DFT results

compound; space group; functional; result
hexagonal MoS2(0001)/rhombohedral ZnSnF6(01-12) heterointerface; -; r2SCAN+rVV10 with HSE06 band edges; "valence offset (film less substrate) 5.95 eV; conduction offset (film less substrate) 1.07 eV"
ZrN; P63/mmc; r²SCAN; net magnetic moment 0.00 μB/atom